First-principles data

| Crystal | Case | Method | Remark | Result |
|---|---|---|---|---|
| AbC/AbC-stacked HfSSe over SnS2 (Se, Hf and S planes from the bottom up) | sites labeled bottom to top, uppercase for anions and lowercase for cations, strained to the same lattice parameter | rev-vdW-DF2 | not checked against measurements | electrostatic potential step (vacuum above minus below) 93.1 mV; interlayer shear mode of rigid layers 18.9 cm-1; interlayer breathing mode of rigid layers 31.7 cm-1 |
| a bilayer of GaSe-type Ga2SeTe (Te-Ga-Ga-Se from the bottom) on ZrSe2 in AbC AccA stacking | sites lettered from the bottom, anions in capitals, strained to a common lattice | HSE06-D3(BJ) on r²SCAN+rVV10 geometries | not checked against measurements | electrostatic potential step (vacuum above minus below) -239.3 mV |
| a bilayer of α-In2Se3-type Al2Se3 (fourfold side down) in AbBcA AbBcA stacking | sites lettered from the bottom, anions in capitals | HSE06-D3(BJ) on r²SCAN+rVV10 geometries | not checked against measurements | electrostatic potential step (vacuum above minus below) -3900.2 mV |
| a bilayer of GaSe-type Ga2SSe (S-Ga-Ga-Se from the bottom) on SnS2 in AbC CbbC stacking | sites lettered from the bottom, anions in capitals, strained to a common lattice | optB86b-vdW | not checked against measurements | electrostatic potential step (vacuum above minus below) 296.1 mV |
| bilayer of GaSe-type GaInTe2 (Te-Ga-In-Te from the bottom) midway between AbbA BaaB and AbbA CbbC stacking | stacking written from the bottom layer up, anion sites capitalized | rev-vdW-DF2 | not checked against measurements | electrostatic potential step (vacuum above minus below) -165.8 mV |
| bilayer of GaSe-type Ga2SSe (S-Ga-Ga-Se from the bottom) on GaSe in AbbA CaaC stacking | sites labeled bottom to top, uppercase for anions and lowercase for cations, strained to the same lattice parameter | HSE06-D3(BJ) on r²SCAN+rVV10 geometries | not checked against measurements | electrostatic potential step (vacuum above minus below) 212.5 mV |
| an antiparallel bilayer of CdI2-type ZnBr2 on GaSe in AbbA CbA stacking | sites lettered from the bottom, anions in capitals, strained to a common lattice | optB86b-vdW | not checked against measurements | electrostatic potential step (vacuum above minus below) 84.3 mV; interlayer shear mode of rigid layers 13.6 cm-1; interlayer breathing mode of rigid layers 26.0 cm-1 |
| vertically stacked bilayer of HfSSe over GaSe (HfSSe ordered Se-Hf-S from below) in AbbA BaC stacking | sites labeled bottom to top, uppercase for anions and lowercase for cations, strained to the same lattice parameter | HSE06-D3(BJ) on r²SCAN+rVV10 geometries | not checked against measurements | electrostatic potential step (vacuum above minus below) 69.7 mV |
| parallel-stacked MgBr2 (top)/SnSe2 (bottom) bilayer in the AbC AbC configuration | sites labeled bottom to top, uppercase for anions and lowercase for cations, strained to the same lattice parameter | rev-vdW-DF2 | not checked against measurements | electrostatic potential step (vacuum above minus below) 155.0 mV; interlayer shear mode of rigid layers 14.6 cm-1; interlayer breathing mode of rigid layers 28.6 cm-1 |
| AbC CaB-stacked ZrSSe on HfSe2, with ZrSSe ordered S-Zr-Se from the bottom | sites labeled bottom to top, uppercase for anions and lowercase for cations, strained to the same lattice parameter | rev-vdW-DF2 | not checked against measurements | electrostatic potential step (vacuum above minus below) -97.1 mV |
| a bilayer of WSSe (S-W-Se from the bottom) on WSSe (Se-W-S from the bottom) in AbA BcB stacking | under a vertical pressure of 2 GPa, sites lettered from the bottom, anions in capitals | optB86b-vdW | not checked against measurements | electrostatic potential step (vacuum above minus below) -100.3 mV; interlayer shear mode of rigid layers 21.3 cm-1; interlayer breathing mode of rigid layers 37.0 cm-1; splitting of the top two valence bands at K 109 meV; mean electrostatic potential at the upper layer's atoms minus the lower's -99.2 mV |
| parallel bilayer of GaSe-type AlS in AbbA BccB stacking | stacking written from the bottom layer up, anion sites capitalized | r²SCAN+rVV10 | not checked against measurements | electrostatic potential step (vacuum above minus below) 11.1 mV; mean electrostatic potential at the upper layer's atoms minus the lower's 10.1 mV; electron transfer from the lower layer to the upper -0.04 ×10¹² cm⁻² |
| a 6-layer stack of WSe2 in AbA BcB CaC AbA CaC BcB stacking | sites lettered from the bottom, anions in capitals | HSE06-D3(BJ) on r²SCAN+rVV10 geometries | not checked against measurements | electrostatic potential step (vacuum above minus below) -46.4 mV; out-of-plane 2D polarization (positive upward) -0.411 pC/m |
| bilayer of SnSSe (S-Sn-Se from the bottom) on GaSe midway between AbbA BcA and AbbA CaB stacking | sites labeled bottom to top, uppercase for anions and lowercase for cations, strained to the same lattice parameter | HSE06-D3(BJ) on r²SCAN+rVV10 geometries | not checked against measurements | electrostatic potential step (vacuum above minus below) 280.4 mV |
| vdW heterobilayer (top layer MgBr2, bottom layer GaSe, parallel orientation, AbbA CaB stacking) | sites labeled bottom to top, uppercase for anions and lowercase for cations, strained to the same lattice parameter | HSE06-D3(BJ) on r²SCAN+rVV10 geometries | not checked against measurements | electrostatic potential step (vacuum above minus below) 94.9 mV |
| monolayer CdCl2 on monolayer GaSe in antiparallel AbbA CbA stacking | sites labeled bottom to top, uppercase for anions and lowercase for cations, strained to the same lattice parameter | HSE06-D3(BJ) on r²SCAN+rVV10 geometries | not checked against measurements | electrostatic potential step (vacuum above minus below) 72.8 mV |
| PtS2-supported PtSSe layer (Se-Pt-S bottom to top) in AbC CbA registry | sites labeled bottom to top, uppercase for anions and lowercase for cations, strained to the same lattice parameter | optB86b-vdW | not checked against measurements | electrostatic potential step (vacuum above minus below) -621.8 mV |